Computed values

Rh3PtB in No. 12 by r²SCAN -> bulk resistivity times mean free path along the axis where the product is largest 10.2 ×10⁻¹⁶ Ω m², degree of transport spin polarisation 5 %
NbSe3 in P21/m by r2SCAN+rVV10 -> bulk resistivity times mean free path along the axis where the product is largest 191 ×10⁻¹⁶ Ω m²
Mn3OF5 in P-1 by r2SCAN+U -> bulk resistivity times mean free path along the axis where the product is largest 185 ×10⁻¹⁶ Ω m², degree of transport spin polarisation 100 %
Nb3V2W2 in C2/m by r²SCAN -> bulk resistivity times mean free path along the axis where the product is largest 10.0 ×10⁻¹⁶ Ω m²
Sr5Pd2Au2 in No. 64 by r²SCAN -> bulk resistivity times mean free path along the axis where the product is largest 35.2 ×10⁻¹⁶ Ω m²
Sn5BiSb4 in No. 139 by r2SCAN+rVV10 -> bulk resistivity times mean free path along the axis where the product is largest 11.0 ×10⁻¹⁶ Ω m²
La2Ni2GeSi in No. 99 by r²SCAN -> bulk resistivity times mean free path along the axis where the product is largest 24.5 ×10⁻¹⁶ Ω m²
WAl5 in No. 167 by r²SCAN -> bulk resistivity times mean free path along the axis where the product is largest 22.6 ×10⁻¹⁶ Ω m²
Ce5NdN6 in No. 12 by r²SCAN -> bulk resistivity times mean free path along the axis where the product is largest 23.0 ×10⁻¹⁶ Ω m², degree of transport spin polarisation -61 %
Eu2Fe2Ge2C in No. 12 by r²SCAN -> bulk resistivity times mean free path along the axis where the product is largest 53.6 ×10⁻¹⁶ Ω m², degree of transport spin polarisation 12 %
Ta5Ga2Sb in No. 69 by r²SCAN -> bulk resistivity times mean free path along the axis where the product is largest 25.9 ×10⁻¹⁶ Ω m²
AuS in C2/c by r²SCAN -> bulk resistivity times mean free path along the axis where the product is largest 92.1 ×10⁻¹⁶ Ω m²